Simulation summary

Q: What does r2SCAN + spin-orbit coupling give for holes in In2SnS in I-42d (remark: The undoped crystal's own electrons and holes change the coefficient by 10 μV/K or more up to 10¹⁹ per cm³ at 300 K, up to 10²⁰ at 600 K and up to 10²⁰ at 900 K, and the second set's often at heavier doping and lower temperature too. Those values, of which some even have their sign reversed, hang on the gap, and on giving electrons and holes the same relaxation time. r2SCAN can close a real gap. HSE06 gives these bands a gap of 0.25 eV)?
A: The Seebeck coefficient α for a doping density of 1e+18/cm³ at 300 K is -43 μV/K, the Seebeck coefficient α for a doping density of 1e+19/cm³ at 300 K is 145 μV/K, the Seebeck coefficient α for a doping density of 1e+20/cm³ at 300 K is 183 μV/K and the Seebeck coefficient α for a doping density of 1e+21/cm³ at 300 K is 77 μV/K.

Task: estimate the HSE06 + spin-orbit coupling result for free holes in Ba₃O₁₁Te₄ in P1̄, no. 2 (remark: The holes are so heavy that they may hop rather than move in bands, which the calculation assumes).
Answer: Seebeck coefficient α for a doping density of 1e+18/cm³ at 300 K 713 μV/K, Seebeck coefficient α for a doping density of 1e+19/cm³ at 300 K 515 μV/K, Seebeck coefficient α for a doping density of 1e+20/cm³ at 300 K 316 μV/K and Seebeck coefficient α for a doping density of 1e+21/cm³ at 300 K 119 μV/K